{"compound": "antipolar orthorhombic (Pbca) HfO2 co-doped with 6.25 cat.% La and 6.25 cat.% Ta", "system": "epitaxially strained to the (001) plane of the polar phase at -2% biaxial strain, in its own lowest-energy orientation, single Hf28La2Ta2O64 SQS", "method": "HSE06 on r2SCAN+rVV10 geometries", "remark": "not checked against measurements", "HOMO energy relative to the polar Pca2_1 film, anion-aligned [eV]": -0.06, "conduction-band offset relative to the polar Pca21 film (anion-aligned) [eV]": -0.19}